Calculations on BaMg2Pt (space group Cmcm, No. 63) with r²SCAN (remark: metallic, and in good metals electrons carry most of the heat) yield a ratio of bulk modulus to shear modulus of 1.81, a compressional wave velocity of 3.35 km/s, a shear wave velocity of 1.89 km/s, a mean sound velocity vm of 2.10 km/s, a θ_Debye of 209 K and a lower limit of lattice thermal conductivity of 0.44 W/(m K).

With r²SCAN, we obtain for Ca2Pd3CuAl4 (space group P-4m2, No. 115) (remark: metallic, and in good metals electrons carry most of the heat) a ratio of bulk modulus to shear modulus of 5.01, a compressional wave velocity of 4.76 km/s, a shear wave velocity of 1.89 km/s, a mean sound velocity vm of 2.14 km/s, a θ_Debye of 240 K and a lower limit of lattice thermal conductivity of 0.67 W/(m K).

With r²SCAN, we obtain for NbNi4B2 (space group Cmmm, No. 65) (remark: metallic, and in good metals electrons carry most of the heat) a ratio of bulk modulus to shear modulus of 2.04, a compressional wave velocity of 7.16 km/s, a shear wave velocity of 3.90 km/s, a mean sound velocity vm of 4.35 km/s, a θ_Debye of 604 K and a lower limit of lattice thermal conductivity of 1.8 W/(m K).

With r²SCAN, we obtain for Ca3YCo8P8 (space group P4/mmm) (remark: metallic, and in good metals electrons carry most of the heat) a ratio of bulk modulus to shear modulus of 1.19, a compressional wave velocity of 6.58 km/s, a shear wave velocity of 4.14 km/s, a mean sound velocity vm of 4.56 km/s, a θ_Debye of 564 K and a lower limit of lattice thermal conductivity of 1.4 W/(m K).

With r²SCAN, we obtain for PdRhTe3 (space group Cmc21, No. 36) (remark: metallic, and in good metals electrons carry most of the heat) a ratio of bulk modulus to shear modulus of 2.80, a compressional wave velocity of 4.17 km/s, a shear wave velocity of 2.05 km/s, a mean sound velocity vm of 2.30 km/s, a θ_Debye of 240 K and a lower limit of lattice thermal conductivity of 0.56 W/(m K).

Calculations on ZnFe2F6 (space group P42/mnm, No. 136) with r²SCAN+U yield a ratio of bulk modulus to shear modulus of 3.20, a compressional wave velocity of 5.99 km/s, a shear wave velocity of 2.81 km/s, a mean sound velocity vm of 3.17 km/s, a θ_Debye of 412 K and a lower limit of lattice thermal conductivity of 1.2 W/(m K).

With r²SCAN, we obtain for La2PtAl6Si4 (space group R-3m, No. 166) (remark: metallic, and in good metals electrons carry most of the heat) a ratio of bulk modulus to shear modulus of 1.74, a compressional wave velocity of 5.80 km/s, a shear wave velocity of 3.31 km/s, a mean sound velocity vm of 3.68 km/s, a θ_Debye of 398 K and a lower limit of lattice thermal conductivity of 0.92 W/(m K).

With r²SCAN+rVV10, we obtain for C20H31N8O11V3Zn2 (space group P1, No. 1) a ratio of bulk modulus to shear modulus of 2.29, a compressional wave velocity of 3.99 km/s, a shear wave velocity of 2.10 km/s, a mean sound velocity vm of 2.35 km/s, a θ_Debye of 331 K and a lower limit of lattice thermal conductivity of 1.0 W/(m K).

Calculations on C12H8CdN2O3S2 (space group P-1, No. 2) with r²SCAN+rVV10 yield a ratio of bulk modulus to shear modulus of 2.32, a compressional wave velocity of 3.85 km/s, a shear wave velocity of 2.01 km/s, a mean sound velocity vm of 2.25 km/s, a θ_Debye of 305 K and a lower limit of lattice thermal conductivity of 0.91 W/(m K).

With r²SCAN, we obtain for TaAl28 (space group I-43m, No. 217) (remark: metallic, and in good metals electrons carry most of the heat) a ratio of bulk modulus to shear modulus of 4.69, a compressional wave velocity of 5.96 km/s, a shear wave velocity of 2.43 km/s, a mean sound velocity vm of 2.75 km/s, a θ_Debye of 324 K and a lower limit of lattice thermal conductivity of 0.94 W/(m K).

Calculations on NiIr2 (space group C2/m, No. 12) with r²SCAN (remark: metallic, and in good metals electrons carry most of the heat) yield a ratio of bulk modulus to shear modulus of 2.44, a compressional wave velocity of 5.04 km/s, a shear wave velocity of 2.60 km/s, a mean sound velocity vm of 2.91 km/s, a θ_Debye of 366 K and a lower limit of lattice thermal conductivity of 1.0 W/(m K).

Calculations on GaAlAsP (space group R3m, No. 160) with r²SCAN yield a ratio of bulk modulus to shear modulus of 1.61, a compressional wave velocity of 6.15 km/s, a shear wave velocity of 3.58 km/s, a mean sound velocity vm of 3.98 km/s, a θ_Debye of 425 K and a lower limit of lattice thermal conductivity of 0.96 W/(m K).